wurtzite AlN (space group P63mc), K on Al's site, charge -1, spin 1/2, about Cs symmetry, nucleus: Al with 4 N at 1.87 to 1.91 Å, 1.91 Å from the atom with the most spin
functional: r2SCAN on HSE06 geometries
remark: the isotropic part lacks core polarization
isotropic hyperfine parameter a for ²⁷Al: -21.8 MHz
²⁷Al dipolar hyperfine coupling b (A∥ = a_iso + 2b): 0.63 MHz

α-aluminium oxide (space group R3̄c, #167), zirconium at the aluminum position paired with chlorine at the oxygen position, charge 0, spin 1, about C1 symmetry, nucleus: Al with 6 O at 1.85 to 2.01 Å, 3.47 Å from the atom with the most spin
functional: PBEsol on HSE06 geometries
remark: the ground state is unsure; the isotropic part lacks core polarization
isotropic hyperfine parameter a for ²⁷Al: 13.3 MHz
²⁷Al dipolar hyperfine coupling b (A∥ = a_iso + 2b): 0.79 MHz